CoSn-type PtTl | r2SCAN+rVV10 | volume 21.5 Å³ per atom
NaLi$_{4}$ (I4/mmm) | r2SCAN meta-GGA | minimum optical phonon frequency at q = 0 105 1/cm | frequency of the highest optical mode at q = 0 neglecting LO–TO splitting 313 1/cm
KCu$_{3}$Se$_{2}$ (C2/m) | r2SCAN+rVV10 | ρ 5.60 g/cm³ | E$_{hull}$ (compound itself excluded from the hull) 25 meV atom⁻¹ | cohesive energy 3.63 eV per atom
Co$_{3}$Si$_{7}$ (Im$\bar{3}$m), NM calculation | r2SCAN meta-GGA | volume 12.4 Å³ per atom